DFT results

hydrolytic Si–N scission by the acid H₃O⁺(aq) in a Si(NH₂)₃-NH₂ cluster representing silicon nitride, 6 further explicit waters, etchant at 1 mol/L, associative path by LC-ωPBE-D3(BJ)/SMD//B3LYP-D4 (remark: this method missed its lab check; in ωB97M-V/SMD it lies below a neighboring minimum, so is no barrier from that side) -> Gibbs free energy of the second transition state (H transfer) relative to the separated reactants at 25 °C -23.7 kJ mol⁻¹, Gibbs energy ΔG of transition state 3 (involving 2 hydrogen transfers) at 25 °C referenced to the reactants at infinite separation -23.1 kJ mol⁻¹
h-BN (space group P63/mmc), Mg on B's site next to O on N's site, at the measured lattice, charge +1, spin 1/2, about Cs symmetry, nucleus: N with 2 B at 1.42 to 1.43 Å and 1 Mg at 1.95 Å, with the most spin, mean of 2 alike by DD-PBE0 on HSE06 geometries -> ¹⁴N Fermi contact hyperfine constant 43.8 MHz, ¹⁴N dipolar HFCC A_dip (A∥ = A_iso + 2A_dip) 21.4 MHz, CQ(¹⁴N) 2.00 MHz, Voronoi spin population of the atom 0.410 electrons
the reaction CH3CH(CH3)OH* → CH3C(CH3)OH* + H* on Ir(111) precovered with 1.9 (Cp) per nm², 1.61 nm² cell by harmonic transition-state theory on RPBE//rev-vdW-DF2 (remark: the layer has a lower arrangement that the search missed; may be too fast, as any rise to the separated fragments isn't counted; the reactant is unbound in this method, so this means little) -> log10(kf/s⁻¹) at 200 °C 3.4, log10(kf/s⁻¹) at 300 °C 5.0, log10(kf/s⁻¹) at 400 °C 6.2
a 6-atom Au cluster on monolayer 1T-PtSe2, lowest heaped or upright form by r²SCAN+rVV10 -> shortest intracluster Au–Au distance 2.64 Å, shortest interatomic distance to Se in the surface 2.53 Å, net Bader charge of the cluster -0.17 e, cluster net spin magnetic moment from Hirshfeld analysis 0.0 μ_B, adhesion energy of the cluster to the support, without cluster relaxation energy (positive = attractive) 3.88 eV
vacant C site near the interface of SiO₂ on 4H-SiC(11̄00), 1.2 Å into the 4H-SiC from interface 2, at a site bonded to 4 Si by hybrid DFT (HSE06) (remark: one site in one model) -> total spin moment in charge state 0 0.00 μ_B, minimum Si–Si distance across the vacancy (q = 0) 2.53 Å
low-cristobalite SiO₂(101) (single-silanol coverage: 4.9 nm⁻²), band of the Si-O stretch of O bonded to Hf and Si (one mode per cell) at the reacting site after the step Hf-O-H* + InMe3 → Hf-O-InMe2* + CH4 (earlier: HfCl4 binds at O-H and loses Cl as HCl, then H2O replaces the grafted group's Cl with OH, releasing HCl (three times)), 1.6 nm² cell by r²SCAN+rVV10 (remark: not checked against measurements; the product may have lower forms) -> infrared band strength per cell for out-of-plane polarisation 260 km/mol
MoC (space group No. 187), lanthanum substitutional on molybdenum by DFT (r2SCAN) -> q_Bader(La) 1.23 e, La magnetic moment 0 μ_B, trace of the relaxation volume tensor 12.2 Å³, shortest La-C interatomic distance 2.40 Å, shortest La-Mo interatomic distance 2.86 Å
GaAs (space group No. 216), S_As at the As core of the Frank partial bounding an intrinsic stacking fault, Burgers vector 1/3⟨111⟩, line along ⟨110⟩, fault plane (111), lowest core structure found, one defect per 16.0 Å of line by dielectric-dependent r²SCAN hybrid on r²SCAN geometries (remark: the same calculation in r2SCAN missed its lab check in Si; the clean core has a lower form, which was corrected for; includes the potential of a charged line, which depends on the cell) -> segregation energy to the dislocation for charge state +1, sign chosen so that positive means attraction 0.87 eV